DFT results

crystal; symmetry; system; theory; volume [Å³/atom]
Ti₃SnO₈; No. 21; -; r2SCAN; 12.1
LiH4WNS4; I-4; -; r²SCAN+D3(BJ); 16.8
NaCl-type InSe; -; (001) in-plane biaxial strain of +0.75%; PET-OMAD-S (machine-learned potential); 24.7
ordered Sn₀.₁₂₅Si₀.₈₇₅; No. 6; -; r2SCAN; 21.7